DFT results

MnRhTe (F-43m) by DFT (PBEsol) -> total magnetic moment per atom 1.3 μ_B/atom
tetragonal Fe5Pb (P4/mmm, tetragonal), spins alternating (110) planes by HSE06 hybrid DFT -> total magnetic moment per atom 0.0 μ_B/atom
monoclinic Sr2UCu2S5 (C2/m, monoclinic), +1% uniaxial strain along [001] by DFT (PBEsol) -> total magnetic moment per atom 0.2 μ_B/atom
monoclinic Mn2Pd3Ni (C2/m, monoclinic), -0.8% uniaxial strain along [010] by DFT (PBEsol) -> total magnetic moment per atom 1.5 μ_B/atom